Simulation summary

When ZrTiPdIn (No. 99) is calculated with DFT (PBEsol), the formation energy is -0.43 eV per atom.
We ran r2SCAN meta-GGA on the L21 ScAu₂Al (110) surface (6.9 Å thick film) (remark: doubtful) and found that its density of states within about 0.2 eV of the Fermi level is 0.493 states/eV per atom.
When Mn₅Te₄ (No. 87) is calculated with DFT (PBEsol), the magnetic moment is 1.00 μB per atom.
When SbSeCl (No. 11) is calculated with rVV10, the hole mass (harmonic mean over directions) is 0.852 m_e.